Simulation summary

| Crystal | Symmetry | System | Functional | Remark | Work function φ [eV] |
|---|---|---|---|---|---|
| MoP | - | thin (110)-oriented layer, roughly 8 angstroms thick | DFT (PBEsol) | - | 4.48 |
| SrPdIn4 | P21/m | (100) surface, 13.2 Å film | DFT (PBEsol) | - | 3.53 |
| AgBrCl | Cm | sheet, 2 layers | rVV10 | doubtful | 6.46 |
| tetragonal Y5Sn3 | I4/mcm, #140 | (101) slab, thickness t = 10.8 Å | DFT (r2SCAN) | - | 3.36 |
| hexagonal ScZr3In3 | P6_3/m, #176 | (0001) slab, thickness t = 9.8 Å | DFT (PBEsol) | - | 4.06 |
| triclinic Ag13In2 | P-1, #2 | (100) slab, thickness t = 9.9 Å | TM | - | 4.27 |
| hexagonal Mg2Pd3Sn3 | P6_3/mcm, #193 | (10-11) slab, thickness t = 10.9 Å | BEEF-vdW | - | 4.37 |
| tetragonal RuCuGa2 | P4/mmm, #123 | (110) slab, thickness t = 8.8 Å | hybrid DFT (HSE06) | - | 4.70 |
| orthorhombic WIrCo2 | Cmcm, #63 | (110) slab, thickness t = 9.1 Å | hybrid DFT (HSE06) | doubtful | 4.71 |
| Y3PS2 | P-3m1 | (11-20) surface, 3.9 Å film | DFT (PBEsol) | - | 2.82 |
| tetragonal MgCo2B2 | I4/mmm, #139 | (100) slab, thickness t = 5.1 Å | DFT (r2SCAN) | - | 4.60 |
| orthorhombic TiNb2 | Cmcm, #63 | (001) slab, thickness t = 7.1 Å | DFT (r2SCAN) | - | 4.72 |
| cubic Ni8N | Fm-3m, #225 | (111) slab, thickness t = 16.4 Å | r2SCAN+rVV10 | - | 5.23 |
| tetragonal ordered Mg2.5Zn0.5Ga2 | P4/mmm, #123 | (110) slab, thickness t = 4.7 Å | DFT (PBEsol) | - | 3.98 |
| Sc5SbSe5 | - | (100) film, about 12 Å thick (on the ordered crystal's own axes), with Al for the outermost Sc | optB88-vdW | - | 5.61 |
| TiRh8 | I4/mmm | (110) surface, 5.7 Å film | r2SCAN+SOC | - | 4.72 |
| orthorhombic TiMoAl2 | Imm2, #44 | (010) slab, thickness t = 8.4 Å | mBEEF | - | 4.40 |
| tetragonal Rh8Ni | I4/mmm, #139 | (110) slab, thickness t = 16.9 Å | DFT (PBEsol) | - | 5.25 |
| tetragonal Ta5Rh4Pt | P4/mmm, #123 | (110) slab, thickness t = 6.0 Å | hybrid DFT (HSE06) | - | 4.46 |
| tetragonal WRu2Al | P4/mmm, #123 | (110) slab, thickness t = 6.3 Å | DFT (PBEsol) | - | 4.86 |
| HfZr2CN2 | I4/mmm | (100) surface, 9.7 Å film | DFT (r2SCAN) | - | 2.86 |
| CeIr2Ge2 | P4/nmm | (100) surface, 6.3 Å film | DFT (PBEsol) | - | 4.11 |
| Zr2TaSe6 | - | freestanding sheet | hybrid DFT (HSE06) | - | 5.03 |
| tetragonal CaPd2Au4 | I4/mmm, #139 | (101) slab, thickness t = 8.4 Å | DFT (PBEsol) | - | 5.03 |
| MgCu4P2 | - | thin (001)-oriented layer, thickness: approx. 9 Å, indexing: ordered cell | hybrid DFT (HSE06) | doubtful: this k-mesh is coarse for a metal | 5.06 |
| hexagonal Ti5Co | P6_3/mmc, #194 | (10-10) slab, thickness t = 4.7 Å | WC | - | 3.13 |
| tetragonal ZrCoGe | P4/nmm, #129 | (100) slab, thickness t = 5.7 Å | MS0 | - | 3.68 |
| hexagonal Hf6Sn2Ge | P-62m, #189 | (10-10) slab, thickness t = 19.6 Å | optB88-vdW | - | 4.21 |
| MgPt5Ag2 | I4/mmm | (100) surface, 5.9 Å film | vdW-DF3-opt1 | - | 5.24 |
| tetragonal BaPt2Zn2 | I4/mmm, #139 | (100) slab, thickness t = 10.8 Å | BEEF-vdW | - | 3.63 |
| CoNiSi | Pnma | (110) surface, 8.8 Å film | hybrid DFT (HSE06) | - | 4.60 |
| GeRhTe3 | - | neutral Rh-on-Te antisite in a sheet, 30-atom cell | DFT (PBEsol) | doubtful: a missing or small moment may come from starting with too little spin, or none | 5.03 |